Computed values

DFT (r2SCAN) run on Y2ScZnN (space group P4/mmm) finished: ε1 at 633 nm = 7.1, imaginary permittivity ε″ at 633 nm = 16